Simulation summary

Crystal; Space group; Case; Method; Remark; Result
V8Ga2C3N3; P-3m1, #164; B on the C site (site 1 of 2), 11.1% B-doped; DFT (r2SCAN); -; "lattice constant a 2.924 Å; lattice constant c 22.23 Å; mean distance from the doped site to its 6 nearest neighbours 2.119 Å; change in volume per atom 0.292 %"
(11-20)-oriented FeIr2Pd surface; R3m, #160; film thickness 8.1 Å; hybrid DFT (HSE06); -; net moment 0.81 μB per atom
Ta2PdS6; C2/m, #12; -; r²SCAN+D3(BJ); -; bulk modulus 49 GPa
Tl2MnCl2Br4; I4/mmm, #139; neutral native Cl interstitial, 36-atom simulation cell; hybrid DFT (HSE06); doubtful; net spin moment of the cell 15 μB
(100)-oriented YRh2Sn surface; I4/mmm, #139; film thickness 4.5 Å; DFT (r2SCAN); -; density of states within about 0.2 eV of the Fermi level 0.471 states/eV per atom
Ag4CdGe2S7; Cc, #9; -; DD-r²SCANH; -; "computed widest gap near the Fermi level 2.129 eV; computed gap between filled and empty levels 2.129 eV"
KLa2TaO6; R3; neutral Ta-on-La antisite (site 2 of 2), 30-atom cell, from the pure elements; DFT (r2SCAN); -; defect formation energy 4.32 eV
Sc2InAl2N5; Imm2, #44; neutral antisite In on the Sc sublattice (site 2 of 2), 50-atom supercell, referenced to the pure elements; DFT (PBEsol); -; defect formation energy 4.94 eV
L10 TaIr; -; -; PET-OMat-S (machine-learned potential); without LO-TO splitting; top optical phonon 166 cm⁻¹
Y5PtSe4; Fmmm; S substituting for Se (site 1 of 2), 1 in 12; DFT (PBEsol); -; substitution energy -0.47 eV
Ti3SiO; Cmcm, #63; -; DFT (PBEsol); -; density of states within about 0.4 eV of the Fermi level 0.533 states/eV per atom
NiCu2Al2; Cm, #8; -; DFT (PBEsol); -; elastic Debye temperature 402.8 K
TaNb6C3N4; Cm, #8; Cl on the N site (site 4 of 4), substituted fraction x = 1/12; rMS-RPBEl; doubtful: it includes the strain energy of another functional's geometry; substitution energy 2.40 eV
La2PdCu3As4; C222, #21; -; hybrid DFT (HSE06); -; density of states within about 0.4 eV of the Fermi level 0.180 states/eV per atom
Ba2Cu6P3; P-62m; (10-10) surface, 13.3 Å film; DFT (r2SCAN); -; surface energy 0.61 J/m²
InGa3Se3S; -; Zn on the Ga site (next to 1 In, 1 S and 2 Se) in a sheet, substituted fraction x = 1/12; optPBE-vdW; doubtful; electron affinity 5.61 eV
NaPSe3; C2/m, #12; -; SevenNet-l3i5+D3(BJ) (machine-learned potential); doubtful: it relaxed to a cell whose proportions differ from the given one's by over 8%; volume 25.0 Å³ per atom
TaW3S5Se3; Cm, #8; neutral antisite Se on the W sublattice (site 2 of 3), 24-atom supercell, referenced to the pure elements; r²SCAN+SOC; doubtful: it includes the strain energy of another functional's geometry; defect formation energy 4.85 eV
CaRuSn; P4/nmm, #129; -; hybrid DFT (HSE06); doubtful: it includes the strain energy of another functional's geometry; energy of formation -0.47 eV per atom
PdNiSb; F-43m, #216; -; DFT (PBEsol); without LO-TO splitting; top optical phonon 246 cm⁻¹
LaPd2GeSb; Cmme; Si substituting for Ge, 1 in 6; hybrid DFT (HSE06); -; density of states within about 0.4 eV of the Fermi level 0.330 states/eV per atom
Cd5Zn3Se8; Cm, #8; neutral antisite Cd on the Zn sublattice (site 1 of 3), 32-atom simulation cell; DFT (PBEsol); -; "computed widest gap near the Fermi level 0.639 eV; computed gap between filled and empty levels 0.639 eV"
PtNi3O6; R3, #146; -; DFT (r2SCAN); -; largest spin moment on one atom 1.606 μB
CdZn2O3; Cc, #9; neutral O-site vacancy (site 2 of 3), 36-atom simulation cell; DFT (r2SCAN); -; "computed widest gap near the Fermi level 1.307 eV; computed gap between filled and empty levels 1.307 eV"